Computed values

Task: estimate the PBE+D3(BJ) result for a neutral missing selenium atom in hexagonal MoVS2Se2 (No. 187) (calculated in a cell of 24 atoms).
Answer: density of states within about 0.4 eV of the Fermi level 0.398 states/eV per atom, spin polarisation near the Fermi level -26.83 %, net spin moment of the cell 2.869 μB and largest spin moment on one atom 0.658 μB

Task: estimate the DFT (PBE) result for a substitutional zirconium impurity at the titanium site in B27 titanium monosilicide (sublattice concentration 1/16).
Answer: density of states within about 0.4 eV of the Fermi level 0.420 states/eV per atom

Task: estimate the DFT (PBE) result for a substitutional bismuth impurity at the indium site in tetragonal La3InN (No. 123) (16.7% Bi doping, -1.2% biaxial strain in the (001) plane).
Answer: density of states within about 0.4 eV of the Fermi level 0.527 states/eV per atom

Task: estimate the DFT (LDA) result for trigonal TiCoSi (No. 157).
Answer: density of states within about 0.4 eV of the Fermi level 0.749 states/eV per atom